First-principles data

We ran PBEsol on nitrogen-doped polar orthorhombic ZrO2 (space group Pca2_1), N on 3.12% of anion sites, compensating V_O on 1.56% of O sites (biaxially strained (+2%) (111) film, Zr32O61N2 cell, single-domain reversal with O anions crossing the cation planes, through the Pbcm structure) (remark: the same calculation in r2SCAN+rVV10 missed its lab check; real films switch at far lower fields) and found that its homogeneous-switching coercive field from the path's steepest slope, forward is 15.9 MV/cm and its intrinsic coercive field from max. dE/dP along the path, backward switching is 15.0 MV/cm. We ran LDA on polar orthorhombic (Pca21) HfO2 with Sc on 6.25% of the cation sites and W on 3.12% of the cation sites (zero stress, one Hf29Sc2WO64 SQS supercell, coherent switching path through the t-phase) (remark: the same calculation in r2SCAN+rVV10 missed its lab check; real films switch at far lower fields) and found that its homogeneous-switching coercive field from the path's steepest slope, forward is 17.0 MV/cm and its intrinsic coercive field from max. dE/dP along the path, backward switching is 17.6 MV/cm. We ran LDA on wurtzite GaN co-doped with Be (25% of cation sites) and Zr (25% of cation sites) (fully relaxed, one Ga24Be12Zr12N48 SQS, uniform switching through the layered hexagonal (P6_3/mmc) structure) (remark: the same calculation in r2SCAN+rVV10 missed its lab check; real films switch at far lower fields) and found that its homogeneous-switching coercive field from the path's steepest slope, forward is 23.5 MV/cm and its intrinsic coercive field from max. dE/dP along the path, backward switching is 19.9 MV/cm. We ran r2SCAN on Ti-doped polar orthorhombic Hf0.5Zr0.5O2 (Pca2₁) with Ti on 12.5% of cation sites (ε = -2% (biaxial), (001) film, Hf14Zr14Ti4O64 SQS supercell, uniform P reversal, spacer and polar layers trading places) (remark: the same calculation in r2SCAN+rVV10 missed its lab check; real films switch at far lower fields) and found that its homogeneous-switching coercive field from the path's steepest slope, forward is 14.7 MV/cm and its intrinsic coercive field from max. dE/dP along the path, backward switching is 13.8 MV/cm. We ran r2SCAN on wurtzite AlN co-doped with Zn (4.17% of cation sites) and Ge (4.17% of cation sites) (fully relaxed, one Al44Zn2Ge2N48 SQS, uniform switching through the layered hexagonal (P6_3/mmc) structure) (remark: the same calculation in r2SCAN+rVV10 missed its lab check; real films switch at far lower fields) and found that its homogeneous-switching coercive field from the path's steepest slope, forward is 34.2 MV/cm and its intrinsic coercive field from max. dE/dP along the path, backward switching is 35.2 MV/cm. When polar orthorhombic (Pca21) HfO2 with Y on 3.12% of the cation sites and P on 3.12% of the cation sites (zero stress, one Hf30YPO64 SQS supercell, coherent switching path through the t-phase) is calculated with r2SCAN (remark: the same calculation in r2SCAN+rVV10 missed its lab check; probably an upper bound; real films switch at far lower fields), the homogeneous-switching coercive field from the path's steepest slope, forward is 28.1 MV/cm and the intrinsic coercive field from max. dE/dP along the path, backward switching is 10.7 MV/cm. We ran LDA on wurtzite AlN with Mg on 25% of the cation sites and Ta on 12.5% of the cation sites ((0001) film at -3% biaxial strain, one quasi-random Al30Mg12Ta6N48 cell, uniform polarization reversal through the layered hexagonal structure) (remark: the same calculation in r2SCAN+rVV10 missed its lab check; real films switch at far lower fields) and found that its homogeneous-switching coercive field from the path's steepest slope, forward is 35.9 MV/cm and its intrinsic coercive field from max. dE/dP along the path, backward switching is 34.2 MV/cm. We ran r2SCAN+rVV10 on polar orthorhombic (Pca21) HfO2 with Gd on 6.25% of the cation sites and compensating vacancies on 1.56% of the O sites ((111) film at +1% biaxial strain, one quasi-random Hf30Gd2O63 cell, uniform polarization reversal with oxygen crossing the cation planes, through Pbcm) (remark: this method missed its lab check; real films switch at far lower fields) and found that its homogeneous-switching coercive field from the path's steepest slope, forward is 19.4 MV/cm and its intrinsic coercive field from max. dE/dP along the path, backward switching is 18.6 MV/cm.